compound, space group, method, formation energy [eV per atom]
Ru3Ta2Nb, No. 65, BEEF-vdW, -0.21
AlGaRu2, No. 123, LDA, -0.47